{"compound": "K2Cr3O10", "space_group": "P21/c, monoclinic", "method": "r2SCAN", "n(K 3p) per atom summed over filled states": 6.0, "centroid of the occupied K 3p PDOS (E_VBM = 0) [eV]": -10.68, "n(Cr 3d) per atom summed over filled states": 3.9, "centroid of the occupied Cr 3d PDOS (E_VBM = 0) [eV]": -3.68, "n(O 2p) per atom summed over filled states": 4.6, "centroid of the occupied O 2p PDOS (E_VBM = 0) [eV]": -2.19}
{"compound": "KAm2F8", "space_group": "C2/m, monoclinic", "method": "r2SCAN", "n(K 3p) per atom summed over filled states": 6.0, "K 3p-band center vs. EF (occupied states) [eV]": -11.78, "n(Am 6d) per atom summed over filled states": 1.0, "Am 6d-band center vs. EF (occupied states) [eV]": -4.96, "n(Am 5f) per atom summed over filled states": 5.8, "Am 5f-band center vs. EF (occupied states) [eV]": -1.16}
{"compound": "Sr2SnO4", "space_group": "Cmce", "method": "r2SCAN", "n(Sn 5s) per atom summed over filled states": 0.6, "centroid of the occupied Sn 5s PDOS (E_VBM = 0) [eV]": -6.17, "n(Sn 5p) per atom summed over filled states": 0.9, "centroid of the occupied Sn 5p PDOS (E_VBM = 0) [eV]": -3.37, "n(O 2p) per atom summed over filled states": 5.2, "centroid of the occupied O 2p PDOS (E_VBM = 0) [eV]": -1.36}
{"compound": "Tl2(SeH)I", "space_group": "P21/m, monoclinic", "method": "r2SCAN+rVV10", "n(Tl 6s) per atom summed over filled states": 1.9, "centroid of the occupied Tl 6s PDOS (E_VBM = 0) [eV]": -4.41, "n(Tl 6p) per atom summed over filled states": 1.0, "n(H 1s) per atom summed over filled states": 0.6, "centroid of the occupied H 1s PDOS (E_VBM = 0) [eV]": -4.80, "n(Se 4p) per atom summed over filled states": 4.4}
{"compound": "W3MoTe6Se2", "space_group": "P-6m2, hexagonal", "method": "r2SCAN+rVV10", "n(Te 5p) per atom summed over filled states": 4.1, "centroid of the occupied Te 5p PDOS (E_VBM = 0) [eV]": -3.33, "n(Se 4p) per atom summed over filled states": 4.2, "centroid of the occupied Se 4p PDOS (E_VBM = 0) [eV]": -3.87}
{"compound": "La6N3SeS2", "space_group": "C2/m", "method": "r2SCAN", "n(La 5d) per atom summed over filled states": 1.6, "La 5d-band center vs. EF (occupied states) [eV]": -2.80, "n(La 4f) per atom summed over filled states": 0.2, "La 4f-band center vs. EF (occupied states) [eV]": -2.58, "n(N 2p) per atom summed over filled states": 4.0, "N 2p-band center vs. EF (occupied states) [eV]": -2.73}
{"compound": "Co(C4H6N8)(N3)2", "space_group": "P-1, triclinic", "method": "r2SCAN+rVV10", "n(Co 3d) per atom summed over filled states": 7.3, "centroid of the occupied Co 3d PDOS (E_VBM = 0) [eV]": -2.03, "n(C 2p) per atom summed over filled states": 2.5, "centroid of the occupied C 2p PDOS (E_VBM = 0) [eV]": -6.94, "n(N 2p) per atom summed over filled states": 2.9, "centroid of the occupied N 2p PDOS (E_VBM = 0) [eV]": -5.47}
{"compound": "hafnium tin carbide MAX phase", "method": "r2SCAN", "n(Hf 5d) per atom summed over filled states": 3.0, "n(Sn 5s) per atom summed over filled states": 1.4, "Sn 5s-band center vs. EF (occupied states) [eV]": -7.91, "n(Sn 5p) per atom summed over filled states": 2.8, "Sn 5p-band center vs. EF (occupied states) [eV]": -3.42, "n(C 2p) per atom summed over filled states": 3.3}
{"compound": "Sc4NiPt3", "space_group": "Pmmm, orthorhombic", "method": "r2SCAN", "n(Sc 3d) per atom summed over filled states": 1.8, "Sc 3d-band center vs. EF (occupied states) [eV]": -2.84, "n(Ni 3d) per atom summed over filled states": 8.9, "Ni 3d-band center vs. EF (occupied states) [eV]": -1.86, "n(Pt 5d) per atom summed over filled states": 9.0, "Pt 5d-band center vs. EF (occupied states) [eV]": -3.92}
{"compound": "WRu2Pt4", "space_group": "C2/m, monoclinic", "method": "r2SCAN", "n(W 5d) per atom summed over filled states": 4.7, "W 5d-band center vs. EF (occupied states) [eV]": -3.52, "n(Ru 4d) per atom summed over filled states": 7.2, "Ru 4d-band center vs. EF (occupied states) [eV]": -2.90, "n(Pt 5d) per atom summed over filled states": 8.9, "Pt 5d-band center vs. EF (occupied states) [eV]": -3.98}
{"compound": "LaPdSb", "space_group": "P63mc, hexagonal", "method": "r2SCAN+rVV10", "n(La 5d) per atom summed over filled states": 2.0, "La 5d-band center vs. EF (occupied states) [eV]": -3.06, "n(La 4f) per atom summed over filled states": 0.2, "La 4f-band center vs. EF (occupied states) [eV]": -2.23, "n(Pd 4d) per atom summed over filled states": 9.3, "Pd 4d-band center vs. EF (occupied states) [eV]": -3.56}
{"compound": "Ni5AlSb", "space_group": "P4/mmm, tetragonal", "method": "r2SCAN", "n(Sb 5p) per atom summed over filled states": 3.6, "Sb 5p-band center vs. EF (occupied states) [eV]": -4.23}
{"compound": "BaTa2As2", "space_group": "I4/mmm", "method": "r2SCAN", "n(Ba 5p) per atom summed over filled states": 6.0, "Ba 5p-band center vs. EF (occupied states) [eV]": -13.95, "n(Ta 5d) per atom summed over filled states": 4.1, "Ta 5d-band center vs. EF (occupied states) [eV]": -2.21, "n(As 4s) per atom summed over filled states": 1.6, "As 4s-band center vs. EF (occupied states) [eV]": -11.33}
{"compound": "CsPr(CO3)2", "space_group": "P-1, triclinic", "method": "r2SCAN", "n(Cs 5p) per atom summed over filled states": 6.0, "centroid of the occupied Cs 5p PDOS (E_VBM = 0) [eV]": -6.22, "n(Pr 5d) per atom summed over filled states": 1.1, "centroid of the occupied Pr 5d PDOS (E_VBM = 0) [eV]": -3.49, "n(C 2p) per atom summed over filled states": 1.4, "centroid of the occupied C 2p PDOS (E_VBM = 0) [eV]": -5.67}
{"compound": "parkerite-type Ni3Bi2Se2", "method": "r2SCAN", "n(Se 4p) per atom summed over filled states": 4.5, "Se 4p-band center vs. EF (occupied states) [eV]": -4.15}
{"compound": "KNa5Bi2", "space_group": "P3m1", "method": "r2SCAN+rVV10", "n(K 3p) per atom summed over filled states": 6.0, "centroid of the occupied K 3p PDOS (E_VBM = 0) [eV]": -14.57, "n(Bi 6s) per atom summed over filled states": 1.8, "centroid of the occupied Bi 6s PDOS (E_VBM = 0) [eV]": -9.48, "n(Bi 6p) per atom summed over filled states": 4.7, "centroid of the occupied Bi 6p PDOS (E_VBM = 0) [eV]": -0.85}
{"compound": "HoAu3", "space_group": "Pmmn, orthorhombic", "method": "r2SCAN", "n(Ho 5d) per atom summed over filled states": 2.3, "Ho 5d-band center vs. EF (occupied states) [eV]": -3.28, "n(Au 5d) per atom summed over filled states": 9.6, "Au 5d-band center vs. EF (occupied states) [eV]": -4.67}
{"compound": "Ho5Os4Ge10", "space_group": "P4/mbm", "method": "r2SCAN", "n(Ge 4p) per atom summed over filled states": 2.8, "Ge 4p-band center vs. EF (occupied states) [eV]": -3.33}
{"compound": "SrZnAsH", "space_group": "P4/nmm", "method": "r2SCAN", "n(Zn 3d) per atom summed over filled states": 10, "centroid of the occupied Zn 3d PDOS (E_VBM = 0) [eV]": -7.27, "n(As 4s) per atom summed over filled states": 1.8, "centroid of the occupied As 4s PDOS (E_VBM = 0) [eV]": -10.55, "n(As 4p) per atom summed over filled states": 4.7, "centroid of the occupied As 4p PDOS (E_VBM = 0) [eV]": -2.41}
{"compound": "Te7O6F30", "space_group": "P-1, triclinic", "method": "r2SCAN+rVV10", "n(Te 5s) per atom summed over filled states": 0.7, "centroid of the occupied Te 5s PDOS (E_VBM = 0) [eV]": -9.47, "n(Te 5p) per atom summed over filled states": 1.1, "centroid of the occupied Te 5p PDOS (E_VBM = 0) [eV]": -5.31, "n(O 2p) per atom summed over filled states": 5.0, "centroid of the occupied O 2p PDOS (E_VBM = 0) [eV]": -1.95}
{"compound": "CaLa3S4", "space_group": "Cmmm, orthorhombic", "method": "r2SCAN", "n(La 5d) per atom summed over filled states": 2.1, "n(La 4f) per atom summed over filled states": 0.2, "La 4f-band center vs. EF (occupied states) [eV]": -2.73, "n(S 3p) per atom summed over filled states": 4.7, "S 3p-band center vs. EF (occupied states) [eV]": -4.60}
{"compound": "Sc3RuRh2", "space_group": "P4/mmm, tetragonal", "method": "r2SCAN", "n(Sc 3d) per atom summed over filled states": 1.8, "Sc 3d-band center vs. EF (occupied states) [eV]": -2.19, "n(Ru 4d) per atom summed over filled states": 7.6, "Ru 4d-band center vs. EF (occupied states) [eV]": -1.82, "n(Rh 4d) per atom summed over filled states": 8.4, "Rh 4d-band center vs. EF (occupied states) [eV]": -2.55}
{"compound": "C22H34Cu2I2O4S4", "space_group": "C2/m, monoclinic", "method": "r2SCAN+rVV10", "n(Cu 3d) per atom summed over filled states": 9.8, "centroid of the occupied Cu 3d PDOS (E_VBM = 0) [eV]": -1.37, "n(H 1s) per atom summed over filled states": 0.7, "centroid of the occupied H 1s PDOS (E_VBM = 0) [eV]": -6.43, "n(C 2p) per atom summed over filled states": 2.8, "centroid of the occupied C 2p PDOS (E_VBM = 0) [eV]": -6.35}
{"compound": "MgAgCd2", "space_group": "Pmmn, orthorhombic", "method": "r2SCAN", "n(Ag 4d) per atom summed over filled states": 9.9, "Ag 4d-band center vs. EF (occupied states) [eV]": -5.31, "n(Cd 4d) per atom summed over filled states": 10, "Cd 4d-band center vs. EF (occupied states) [eV]": -9.48}
{"compound": "TiV3Zn2C2", "space_group": "P3m1", "method": "r2SCAN", "n(C 2p) per atom summed over filled states": 3.3, "C 2p-band center vs. EF (occupied states) [eV]": -4.27}
{"compound": "ZnTeO4", "space_group": "C2/c, monoclinic", "method": "r2SCAN", "n(O 2p) per atom summed over filled states": 5.1, "centroid of the occupied O 2p PDOS (E_VBM = 0) [eV]": -2.53}
{"compound": "Ca2Mg12In7", "space_group": "P-3", "method": "r2SCAN", "n(In 5s) per atom summed over filled states": 1.6, "In 5s-band center vs. EF (occupied states) [eV]": -5.72, "n(In 5p) per atom summed over filled states": 3.6, "In 5p-band center vs. EF (occupied states) [eV]": -2.21}
{"compound": "Rh2AsO6", "space_group": "Pnnm, orthorhombic", "method": "r2SCAN", "n(Rh 4d) per atom summed over filled states": 7.1, "Rh 4d-band center vs. EF (occupied states) [eV]": -3.10, "n(As 4s) per atom summed over filled states": 0.7, "As 4s-band center vs. EF (occupied states) [eV]": -10.54, "n(As 4p) per atom summed over filled states": 1.1, "As 4p-band center vs. EF (occupied states) [eV]": -7.21}
{"compound": "Sc2CrAlC", "space_group": "P4/mmm, tetragonal", "method": "r2SCAN", "n(C 2p) per atom summed over filled states": 3.5, "C 2p-band center vs. EF (occupied states) [eV]": -3.19}
{"compound": "Pu5Si3", "space_group": "I4/mcm", "method": "r2SCAN", "n(Pu 6d) per atom summed over filled states": 2.3, "Pu 6d-band center vs. EF (occupied states) [eV]": -2.53, "n(Pu 5f) per atom summed over filled states": 5.4, "Pu 5f-band center vs. EF (occupied states) [eV]": -1.07, "n(Si 3p) per atom summed over filled states": 2.5, "Si 3p-band center vs. EF (occupied states) [eV]": -2.09}
{"compound": "PbSeO3", "space_group": "P21/c", "method": "r2SCAN", "n(Pb 6s) per atom summed over filled states": 1.9, "centroid of the occupied Pb 6s PDOS (E_VBM = 0) [eV]": -5.39, "n(Pb 6p) per atom summed over filled states": 0.9, "centroid of the occupied Pb 6p PDOS (E_VBM = 0) [eV]": -3.17, "n(Se 4p) per atom summed over filled states": 2.1, "centroid of the occupied Se 4p PDOS (E_VBM = 0) [eV]": -4.86}
{"compound": "C7H6CuN4", "space_group": "Cmcm, orthorhombic", "method": "r2SCAN+rVV10", "n(Cu 3d) per atom summed over filled states": 9.3, "centroid of the occupied Cu 3d PDOS (E_VBM = 0) [eV]": -2.80, "n(C 2p) per atom summed over filled states": 2.8, "centroid of the occupied C 2p PDOS (E_VBM = 0) [eV]": -5.11, "n(N 2p) per atom summed over filled states": 3.4, "centroid of the occupied N 2p PDOS (E_VBM = 0) [eV]": -4.81}